DFT results

Compound, Symmetry, Functional, Remark, Energy of formation [eV/atom]
trigonal Ga5InSb6, P3m1, PBEsol+D3(BJ), doubtful: it includes the strain energy of another functional's geometry, -0.05